Simulation summary

Task: estimate the r2SCAN result for the (101) PbSeO4 surface [I4_1/a].
Answer: surface energy 0.36 J/m^2

Task: estimate the r²SCAN+rVV10 result for the (100) HfGe11S24 surface [P2].
Answer: surface energy 0.62 J/m^2

Task: estimate the r²SCAN+rVV10 result for the (102) As2Se2S surface [C2/m].
Answer: surface energy 0.25 J/m^2

Q: What does r2SCAN give for the (110) ReTa2RhBi12O28 surface [P1] (remark: may be polar)?
A: The surface energy is 0.61 J/m^2.

Q: What does r²SCAN+U give for the (011) face of rhodium vanadium oxide RhVO4 [Cmcm]?
A: The surface energy is 1.27 J/m^2.

Q: What does r2SCAN give for the (110) face of TiCu24Al7 intermetallic [Fm-3m]?
A: The surface energy is 1.57 J/m^2.

Task: estimate the r2SCAN result for the (110) Pd2GeSi surface [Pmc2_1].
Answer: surface energy 1.05 J/m^2

Q: What does PBEsol give for the (0001) face of tantalum tungsten sulfide Ta2WS6 [P6_3/mcm]?
A: The surface energy is 0.04 J/m^2.